When YCu2Er (Fm-3m) (on the lattice of YCu2In) is calculated with r2SCAN, the second-order elastic constant C12 is 97.34 GPa, the second-order elastic constant C44 is 56.59 GPa, the maximum atom-resolved spin moment is 2.893 μ_B, the isotropic Poisson ratio (VRH) is 0.328, the polycrystalline P-wave velocity is 4.564 km s⁻¹ and the transverse wave speed cT in a polycrystalline solid is 2.311 km s⁻¹.
We ran r2SCAN on ordered In₀.₅Ga₀.₅S (P-6m2, hexagonal) and found that its average electron effective mass is 0.19 mₑ.
We ran PBEsol on an ultrathin sheet of InSe (indium(II) selenide) (+3% biaxial strain in its plane) and found that its ionization potential is 5.45 eV.
We ran HSE06@PBE on InGaAlN₃ (Cm, monoclinic) and found that its computed E_gap is 2.25 eV.
We ran PBEsol on HfZr₂Ti₂N₅ (Immm, orthorhombic) (+1% biaxial strain in the (001) plane) and found that its longest Hf bond length in the first coordination shell is 2.235 Å and its strain along the (001) plane normal is -0.660 %.
When ZnSnSi₂O₇ (C2, monoclinic) is calculated with MACE-MPA-0 (machine-learned potential), the volume is 11.7 Å³ per atom.
We ran PBE on InAlBi2 (P3m1) (remark: without LO-TO splitting) and found that its highest-frequency Γ mode without LO–TO splitting is 261 cm-1.
When SnGe5N8 (Pm) (+5.4% shear strain between [001] and [010]) is calculated with PET-OMAD-S (machine-learned potential), the energy relative to the unstrained structure is 6.593 meV atom⁻¹ and the shear stress σs is 3.076 GPa.